Computed values

gaseous TiCpF2 (name: (cyclopentadienyl)difluorotitanium) was studied in B2GP-PLYP-D3(BJ)//ωB97X-D3(BJ) (remark: not checked against measurements; a ground state's spin is unsure), where its adiabatic electron affinity equals 0.49 eV and its anion vertical detachment energy equals 0.85 eV.

Within ωB97M-V//ωB97X-D3(BJ), gaseous SiH2F2 (name: difluorosilane) (remark: the ion is at best metastable) is found to have an adiabatic electron affinity of -0.83 eV.

Within CCSD(T)//ωB97X-D3(BJ), gaseous IrOBr3 (name: tribromooxoiridium) (remark: not checked against measurements; spin-contaminated) is found to have an adiabatic electron affinity of 3.50 eV and an anion vertical detachment energy of 4.26 eV.

Within B2GP-PLYP-D3(BJ)//ωB97X-D3(BJ), gaseous Co(allyl)(CO) (name: (allyl)(carbonyl)cobalt) (remark: not checked against measurements; spin-contaminated) is found to have an adiabatic electron affinity of 0.76 eV.

gaseous SiF2ClI (name: chlorodifluoroiodosilane) was studied in PBE0-D3(BJ)//ωB97X-D3(BJ) (remark: not checked against measurements), where its adiabatic electron affinity equals 1.09 eV and its anion vertical detachment energy equals 2.81 eV.

Within ωB97M-V//ωB97X-D3(BJ), gaseous SnMe2(NCO) (name: (isocyanato)dimethyltin) (remark: not checked against measurements) is found to have an adiabatic electron affinity of 2.44 eV.

Within CCSD(T)//ωB97X-D3(BJ), gaseous GaCl(NMe3) (name: chloro(trimethylamine)gallium) (remark: not checked against measurements; more diffuse functions might bind the anion more; the ion is at best metastable; a dipole-bound anion wouldn't show in this basis) is found to have an adiabatic electron affinity of -0.11 eV.

gaseous Ru(O)H (name: hydridooxoruthenium) was studied in B2GP-PLYP-D3(BJ)//ωB97X-D3(BJ) (remark: not checked against measurements; a ground state's spin is unsure; spin-contaminated), where its adiabatic electron affinity equals 1.17 eV and its anion vertical detachment energy equals 1.18 eV.

gaseous RhCp(cod) (name: (1,5-cyclooctadiene)(cyclopentadienyl)rhodium) was studied in r2SCAN-D4//ωB97X-D3(BJ) (remark: not checked against measurements; the ion is at best metastable), where its adiabatic electron affinity equals -0.15 eV and its anion vertical detachment energy equals 0.26 eV.

Within r2SCAN-D4//ωB97X-D3(BJ), gaseous CuCp(C2Me2) (name: (2-butyne)(cyclopentadienyl)copper) (remark: not checked against measurements; the ion is at best metastable; a dipole-bound anion wouldn't show in this basis) is found to have an adiabatic electron affinity of 0.07 eV.

gaseous RhCp(chd) (name: (1,3-cyclohexadiene)(cyclopentadienyl)rhodium) was studied in B2GP-PLYP-D3(BJ)//ωB97X-D3(BJ) (remark: not checked against measurements; the ion is at best metastable), where its adiabatic electron affinity (the anion is rearranged) equals -0.56 eV and its anion vertical detachment energy (the anion is rearranged) equals 1.46 eV.

gaseous SiCl4 (name: silicon tetrachloride) was studied in PBE0-D3(BJ)//ωB97X-D3(BJ) (remark: this method's mean absolute error is over its lab check's limit), where its adiabatic electron affinity equals 0.79 eV.

gaseous Ge(OH)(dmap) (name: (1-dimethylamino-2-propoxo)(hydroxo)germanium) was studied in r2SCAN-D4//ωB97X-D3(BJ) (remark: not checked against measurements; the ion is at best metastable; a dipole-bound anion wouldn't show in this basis), where its adiabatic electron affinity (the anion is rearranged) equals -0.19 eV.

Within B2GP-PLYP-D3(BJ)//ωB97X-D3(BJ), gaseous Ta(NtBu)(NEt2)3 (name: (tert-butylimido)tris(diethylamido)tantalum (TBTDET)) (remark: not checked against measurements; the ion is at best metastable) is found to have an adiabatic electron affinity of -0.55 eV and an anion vertical detachment energy of 0.44 eV.

gaseous Te(vinyl)2 (name: divinyltellurium) was studied in ωB97M-V//ωB97X-D3(BJ) (remark: not checked against measurements; the ion is at best metastable), where its adiabatic electron affinity equals -0.34 eV and its anion vertical detachment energy equals 1.06 eV.

Within PBE0-D3(BJ)//ωB97X-D3(BJ), gaseous OH (name: hydroxyl radical) (remark: this method's mean absolute error is over its lab check's limit) is found to have an adiabatic electron affinity of 1.58 eV.

gaseous CHF2CF2CF2 was studied in ωB97M-V//ωB97X-D3(BJ) (remark: not checked against measurements), where its adiabatic electron affinity equals 1.95 eV.

Within r2SCAN-D4//ωB97X-D3(BJ), gaseous InH(NMe3) (name: hydrido(trimethylamine)indium) (remark: not checked against measurements; the ion is at best metastable; a dipole-bound anion wouldn't show in this basis) is found to have an adiabatic electron affinity (the anion is in loosely held pieces) of 0.04 eV.

gaseous AsH(NEt2) (name: (diethylamido)hydridoarsenic) was studied in ωB97M-V//ωB97X-D3(BJ) (remark: not checked against measurements), where its adiabatic electron affinity equals 0.94 eV.

gaseous OAc (name: the neutral radical of the acetato ligand) was studied in r2SCAN-D4//ωB97X-D3(BJ) (remark: this method's mean absolute error is over its lab check's limit), where its adiabatic electron affinity equals 2.87 eV.

Within ωB97M-V//ωB97X-D3(BJ), gaseous AlMe3 (name: trimethylaluminium (TMA)) (remark: not checked against measurements; the ion is at best metastable) is found to have an adiabatic electron affinity of -0.19 eV and an anion vertical detachment energy of 0.49 eV.

gaseous CH2ClCH2Cl (name: 1,2-dichloroethane) was studied in PBE0-D3(BJ)//ωB97X-D3(BJ) (remark: not checked against measurements), where its adiabatic electron affinity (the anion is in loosely held pieces) equals 0.55 eV and its anion vertical detachment energy (the anion is in loosely held pieces) equals 3.33 eV.

gaseous InEt (name: ethylindium) was studied in CCSD(T)//ωB97X-D3(BJ) (remark: not checked against measurements; more diffuse functions might bind the anion more), where its adiabatic electron affinity equals 0.21 eV and its anion vertical detachment energy equals 0.20 eV.

Within r2SCAN-D4//ωB97X-D3(BJ), gaseous SnMe3(OCH2CF3) (name: trimethyl(2,2,2-trifluoroethoxo)tin) (remark: not checked against measurements; the ion is at best metastable; a dipole-bound anion wouldn't show in this basis) is found to have an adiabatic electron affinity of 0.18 eV.